First-principles data

Q: What does HSE give for tetragonal WO3 (P4/nmm, #129)?
A: The energy of formation is -2.1 eV per atom.
Experiment gives WO3 (yellow, P21/c) a formation enthalpy of -840 kJ/mol (298 K).

Task: estimate the GGA-PBEsol result for monoclinic Ta2Th2C3 (C2/m, #12).
Answer: energy of formation -0.4 eV per atom